DFT (LDA) gives monoclinic Ag3 Nb1 Ni6 Ti5 (Cm, monoclinic) (closely spaced dopants) (remark: doubtful: it includes the strain energy of another functional's geometry) an interaction energy of the pair (negative for attraction) of 0.026 eV.

TM predicts that triclinic Sb12 Se2 Te21 (P1, triclinic) (closely spaced dopants) (remark: doubtful: it includes the strain energy of another functional's geometry) has an interaction energy of the pair (negative for attraction) of -0.466 eV.

DFT-HSE06 predicts that monoclinic Au1 Mg4 P4 Pd9 (Cm, monoclinic) (two widely spaced dopants) (remark: doubtful: it includes the strain energy of another functional's geometry) has an interaction energy of the pair (negative for attraction) of 0.726 eV.

DFT-PBEsol predicts that monoclinic Al8 Cu7 Ir1 O16 (C2/m, monoclinic) (closely spaced dopants) (remark: doubtful) has an interaction energy of the pair (negative for attraction) of -1.454 eV.

vdW-DF-cx predicts that Sc4In2Al2ON7 (Cm) (close pair) (remark: doubtful: it includes the strain energy of another functional's geometry) has an interaction energy of the pair (negative for attraction) of 0.380 eV.

PET-OMat-S (machine-learned potential) predicts that triclinic As5 Co3 La3 Ni3 P1 (P1, triclinic) (middle pair) has an interaction energy of the pair (negative for attraction) of 0.134 eV.

DFT-HSE06 gives triclinic Al1 Co7 Si8 (P1, triclinic) (closely spaced dopants) (remark: doubtful: it includes the strain energy of another functional's geometry) an interaction energy of the pair (negative for attraction) of 0.091 eV.

DFT-r2SCAN predicts that orthorhombic Al7 Co1 Ir8 (Cmmm, orthorhombic) (middle pair) (remark: doubtful) has an interaction energy of the pair (negative for attraction) of 0.255 eV.

PET-OMAD-S+D3(BJ) (machine-learned potential) gives triclinic ordered Ag2BiSbTe0.5Se3.5 (P1, triclinic) (closely spaced dopants) an interaction energy of the pair (negative for attraction) of 0.061 eV.

DFT-r2SCAN predicts that monoclinic Cd9 Hg6 Se13 Te2 (Cm, monoclinic) (closely spaced dopants) has an interaction energy of the pair (negative for attraction) of -0.074 eV.

r2SCAN+rVV10 gives rhombohedral Al11 N12 Na1 (R3, rhombohedral) (two widely spaced dopants) (remark: doubtful: it includes the strain energy of another functional's geometry) an interaction energy of the pair (negative for attraction) of -1.336 eV.

DFT-PBEsol predicts that Fe11Ni2Co2Pt (P1) (close pair) (remark: doubtful: the reference from which the result counts may be unsound) has an interaction energy of the pair (negative for attraction) of -0.074 eV.

DFT-r2SCAN predicts that triclinic P1 Rb6 Te5 Zn3 (P-1, triclinic) (closely spaced dopants) has an interaction energy of the pair (negative for attraction) of -0.389 eV.

r2SCAN0 gives triclinic Br16 Ca3 Ge3 Na6 Se2 (P1, triclinic) (closely spaced dopants) (remark: doubtful: it includes the strain energy of another functional's geometry) an interaction energy of the pair (negative for attraction) of -1.181 eV.

DFT-HSE06 predicts that orthorhombic Ba4 Cu1 Pt7 (Cmm2, orthorhombic) (closely spaced dopants) (remark: doubtful: it includes the strain energy of another functional's geometry) has an interaction energy of the pair (negative for attraction) of 0.133 eV.

DFT-r2SCAN gives monoclinic Al4 O2 Pb1 Ti11 (Pm, monoclinic) (closely spaced dopants) an interaction energy of the pair (negative for attraction) of -0.131 eV.

DFT-HSE06 gives orthorhombic Nb9 Ni2 Pt16 (Immm, orthorhombic) (closely spaced dopants) (remark: doubtful: it includes the strain energy of another functional's geometry) an interaction energy of the pair (negative for attraction) of 0.121 eV.

DFT-r2SCAN gives trigonal Cd9 S1 Se3 Te5 (P31m, trigonal) (closely spaced dopants) an interaction energy of the pair (negative for attraction) of 0.108 eV.

rev-vdW-DF2 predicts that orthorhombic Na1 O8 Zn7 (Fmm2, orthorhombic) (closely spaced dopants) (remark: doubtful: it includes the strain energy of another functional's geometry) has an interaction energy of the pair (negative for attraction) of 0.186 eV.

DFT-r2SCAN predicts that monoclinic Mg1 O7 S1 Sn2 Zn3 (Cm, monoclinic) (middle pair) has an interaction energy of the pair (negative for attraction) of -0.865 eV.

r2SCAN+D3(BJ)-ATM+SOC gives triclinic Cu5 Ga6 Sc1 Si1 (P1, triclinic) (middle pair) (remark: doubtful: it includes the strain energy of another functional's geometry) an interaction energy of the pair (negative for attraction) of -0.066 eV.

r2SCAN+D4 predicts that trigonal Ga3 In9 Sb1 Se11 (P3, trigonal) (two widely spaced dopants) has an interaction energy of the pair (negative for attraction) of -0.286 eV.

rVV10 gives triclinic P2 Sb12 Se14 Te7 (P1, triclinic) (closely spaced dopants) an interaction energy of the pair (negative for attraction) of 0.042 eV.

PET-OMat-S (machine-learned potential) gives Ta4CrMo5C4N6 (P3m1) (close pair) (remark: doubtful: the cells may differ in a second way, such as a distortion that only some of them made, so their differences needn't come from the stated change) an interaction energy of the pair (negative for attraction) of -0.293 eV.